First-principles data

r2SCAN with HSE06 band edges run on indium tellurate in P321, antisite In on the Te sublattice, site at 0 0 0, multiplicity 1, Wyckoff letter a finished: no. of unpaired electrons for defect charge +2 = 3, no. of unpaired electrons for defect charge 0 = 3, no. of unpaired electrons for defect charge -1 = 2, no. of unpaired electrons for defect charge -2 = 1, no. of unpaired electrons for defect charge -3 = 0.00
r2SCAN run on KGdMo2O8 in P-1, (001) surface, ending in K over O finished: Gd magnetic moment (topmost sites, within atomic spheres) = 6.86 μB